Simulation summary

| compound | symmetry | functional | remark | total energy with respect to the P4/mmm structure [meV atom⁻¹] |
|---|---|---|---|---|
| Ca2ZrTiO6 | R3m | rigid-ion Morse (force field) | doubtful | -27.14 |